PBEsol on HSE06 geometries run on nitrided SiO₂ layer on the basal faces of 4H-SiC, Si dangling bond (backed by three C) with added F (charge 0; at the interface at the Si face (0001) of 4H-SiC; nearest its centre are F at 0.8 Å, Si at 0.8 Å and C at 2.2 Å) in a stack (remark: atoms' shifts narrowly missed their lab check; one small model of the interface) finished: initial-state Si 2p binding-energy shift caused by the defect (one atom 3.5 Å from the defect's centre) = -0.04 eV, initial-state Si 2p binding-energy shift caused by the defect (mean over 3 atoms 3.7 Å from the defect's centre) = 0.05 eV, initial-state O 1s binding-energy shift caused by the defect (one atom 3.7 Å from the defect's centre) = -0.07 eV
transition-state theory on HSE06-D3(BJ)//r2SCAN+rVV10 with a CCSD(T) cluster correction run on α-quartz SiO2(10-10) with 7.6 vicinal silanols per nm², etch step (*O)3Si(OH) + HF(g) → (*O)2SiF(OH) + *OH (HF breaking the Si-O back bond, with a neighbouring group of the surface as the proton's relay), 1.31 nm² cell (remark: r2SCAN+rVV10 missed its lab check on barriers) finished: log10 of the rate of crossing the barrier in s⁻¹ (from the gas at 1 Torr, per free site, 25 °C) = -27.4, log10 of the rate of crossing the barrier in s⁻¹ (from the gas at 1 Torr, per free site, 250 °C) = -14.9, log10 of the rate of crossing the barrier in s⁻¹ (from the gas at 1 Torr, per free site, 600 °C) = -8.2, log10 of the rate constant of crossing the barrier in s⁻¹ (from the adsorbed state, 25 °C) = -26.8, log10 of the rate constant of crossing the barrier in s⁻¹ (from the adsorbed state, 250 °C) = -10.2, log10 of the rate constant of crossing the barrier in s⁻¹ (from the adsorbed state, 600 °C) = -1.3
ωB97M-V/C-PCM//B3LYP-D4 run on reaction of aqueous H₃PO₄ with the B(NH₂)₂–NHB(NH₂)₂ cluster (BN model) breaking the B–N bond, associative attack at 1 molar etchant, with 3 more water molecules included explicitly (remark: this method missed its lab check) finished: Gibbs energy of the reactant complex relative to the separated reactants (25 °C) = 13.7 kJ/mol, Gibbs energy of the first transition state relative to the separated reactants (B-O forms and H transfer, 25 °C) = 30.9 kJ/mol, Gibbs energy of the first intermediate relative to the separated reactants (adduct, 25 °C) = -31.4 kJ/mol, Gibbs energy of the second transition state relative to the separated reactants (H transfer, 25 °C) = -18.4 kJ/mol, Gibbs energy of the second intermediate relative to the separated reactants (adduct, 25 °C) = -5.0 kJ/mol, Gibbs energy of the third transition state relative to the separated reactants (H transfer, 25 °C) = -19.8 kJ/mol
r2SCAN run on tetragonal BaTiO₃ (P4mm, #99), K interstitial (remark: the perfect host is probably unstable at 0 K) finished: Bader charge of the K atom (defect charge +1) = 0.69 e
r2SCAN on HSE06 geometries run on β-Si₃N₄, Hf–P complex (Hf_Si–P_Si), q = 0, S = 1/2, approximately C1 symmetry (remark: this charge is never the stable one) finished: net spin on all the Hf atoms = 0.36 electrons, net spin on all the N atoms = 0.31 electrons, net spin on all the P atoms = 0.03 electrons, net spin on all the Si atoms = 0.30 electrons
harmonic transition-state theory on optB88-vdW//rev-vdW-DF2 run on reaction Ru(dmbd)(CO)3* → Ru(dmbd)(CO)2* + CO* on Ru(10-15) precovered with 5.9 NH per nm², 1.69 nm² cell, dmbd: 2,3-dimethylbutadiene (remark: the same calculation in rev-vdW-DF2 missed its lab check on clean surfaces' barriers; the layer rearranges into a higher form than its reference, and a lower one may exist; an adsorbed state may be short-lived; the barrier may be far too high, as the path may not begin at the reactant's lowest pose; the search may have missed a lower arrangement of the layer; the barrier may be far too high, as the top wasn't joined to the reactant; no saddle, as the path falls straight to the products; may be too fast, as any rise to the separated fragments isn't counted) finished: log10 of the forward rate constant in s⁻¹ (200 °C) = 7.6, log10 of the forward rate constant in s⁻¹ (300 °C) = 8.6, log10 of the forward rate constant in s⁻¹ (400 °C) = 9.4
RPBE//rev-vdW-DF2 run on reaction Ru(Me-amd)2(CO)2* → Ru(CH3NC(CH3)NCH2)(Me-amd)(CO)2* + H* on Al-terminated RuAl(100) precovered with 13.6 H per nm², 1.61 nm² cell, Me-amd: N,N'-dimethylacetamidinate (remark: it binds differently on the clean surface) finished: energy of the transition state less that on the clean surface, both relative to the gas = -1.02 eV
r2SCAN run on heavily doped InSb (F-43m) with 6.25% substitution of In by Be ([Be] = 9.0×10²⁰ cm⁻³), periodically arranged neutral impurities, cell dimensions from r2SCAN+rVV10 for the undoped crystal, no spin-orbit interaction (remark: the same calculation in HSE06 missed its lab check) finished: rise of the absorption edge = 0.663 eV, optical effective mass of the holes = 0.413 m_e, unscreened plasma energy = 1.73 eV
r2SCAN run on a-InZnO (In:Zn = 1:1), O atom (bonded to 1 In and 2 Zn; 3.82 Å from the defect) at an O vacancy holding two H (charge +2; as one H on metal and a hydroxyl; the missing O was bonded to 3 In and 1 Zn; nearest metals Zn at 1.8 Å, In at 2.2 Å, In at 2.3 Å, In at 2.8 Å and In at 3.0 Å) (remark: not checked against measurements; a learned potential made the glass; without the cell's charged background, about 0.2 eV higher per unit of positive charge; with the core hole its sign may differ) finished: initial-state O 1s binding-energy shift (relative to its element's mean in the defect-free film) = 0.12 eV, initial-state O 1s binding-energy shift (relative to the same atom without the defect) = 0.15 eV
HSE06 run on ZnTe (F-43m), Pd on Zn's site finished: emission width at 300 K (electron capture at charge 0) = 0.24 eV
r2SCAN+rVV10 run on Si(110), with one H on each top Si atom, gain peak (mostly the antisymmetric C-H stretch of CH3 bonded to Si) in the infrared difference spectrum (after less before, reacting groups only, field normal to the surface, 20 cm-1 line width) of the step Si-H* + SiMe3(NMe2) → Si-SiMe3* + HNMe2, 1.3 nm² cell (remark: not checked against measurements; the product may have lower forms) finished: infrared intensity gained (per cell, as that of one line of the same height) = 13 km/mol
RPBE run on ruthenium at the coincidence-lattice interface of molybdenum (110) with the nitrogen-terminated (111) face of TiN, areal solute density 1/0.98 nm⁻², commensurate 14:13 surface cells, θ = 0.8°, ε(TiN) = 0.2%, -2.7% (remark: the same calculation in r2SCAN missed its lab check; an idealized interface, with no sites tried inside the TiN; the fracture surfaces are metastable) finished: Rice-Wang change in the work of separation per solute atom (negative if embrittling) (solute on the Mo fracture surface) = -0.41 eV